Computed values

PBE+D3 gives a two-dimensional structure of InGaSe₂ an ionization energy of 5.9 eV. PBEsol predicts that trigonal Al₂Mo (P3̄m1, #164) (remark: without LO-TO splitting) has a top optical phonon of 407 cm-1. LDA gives a sheet of MnFeBr4 a density of states at the Fermi level of 1.064 states/eV per atom, a spin polarisation near the Fermi level of -99.95 % and a largest spin moment on one atom of 4.320 μB. MACE-MPA-0 (machine-learned potential) predicts that BaSrRu2O6 (Amm2) has a lowest optical phonon at the zone centre (negative if imaginary) of 79.98 cm⁻¹. r²SCAN gives CaHgF4 (Cmmm) a mean electron mass of 0.61 m_e. PBE gives rhombohedral CuBiF₄ (R3̄m, #166) (remark: doubtful) a hole mass (harmonic mean over directions) of 7.173 m_e. HSE06@PBE predicts that orthorhombic RuOS (Pmn2₁, #31) ((001)-plane biaxial strain: -0.8%) has a computed smallest direct gap of 2.835 eV. PBEsol predicts that AuSb3 (I4/mmm) has a density of 9.708 g/cm³, a mean distance to the nearest neighbour of 3.093 Å, a lattice constant a of 4.374 Å, a lattice constant c of 10.06 Å and a mean distance from the Sb site to its 12 nearest neighbours of 3.252 Å. MACE-MPA-0 (machine-learned potential) gives orthorhombic MnFe₄Co₂ (Fmm2, #42) (+1.6% biaxial strain parallel to (001), zero out-of-plane strain) an energy relative to the unstrained cell of 7.616 meV/atom and a mean in-plane stress, positive in tension of 6.420 GPa. r2SCAN+D3(BJ) predicts that trigonal WMoSe₂Te₂ (P3m1, #156) has a lattice constant a of 3.415 Å, a lattice constant c of 13.60 Å, a density of 8.379 g/cm³ and a mean distance to the nearest neighbour of 2.598 Å. r²SCAN predicts that trigonal Re₂SSe₃ (P3̄m1, #164) (remark: doubtful: it includes the strain energy of another functional's geometry) has an energy of formation of -0.1 eV/atom. PBEsol gives monoclinic GeSi₂O₆ (C2, #5) (under uniaxial strain of -1% in the [100] direction) (remark: doubtful) a hole mass (harmonic mean over directions) of 3.550 m_e. MACE-MPA-0 (machine-learned potential) predicts that Hf2SiN4 (Fd-3m) has a longitudinal speed of sound in a polycrystal of 7.108 km/s, a transverse speed of sound in a polycrystal of 4.059 km/s and an elastic Debye temperature of 594.1 K. r²SCAN predicts that cubic W₃Al (Pm3̄n, #223) has a density of states within about 0.2 eV of the Fermi level of 0.389 states/eV per atom, a shear modulus (Hill average) of 155.0 GPa, a Young's modulus (Hill average) of 389.9 GPa, an elastic constant C11 of 543.2 GPa, an elastic constant C12 of 130.2 GPa and an elastic constant C44 of 127.8 GPa. r²SCAN predicts that cubic perovskite PbHfO₃ has an energy relative to the Imma structure of 27.11 meV/atom. PBE gives BaSrCuO3 (Imm2) a lattice constant a of 3.714 Å, a lattice constant b of 4.096 Å, a lattice constant c of 12.95 Å, a density of 5.671 g/cm³, a mean distance to the nearest neighbour of 2.184 Å and a shortest distance from O to its first shell of neighbours of 1.930 Å.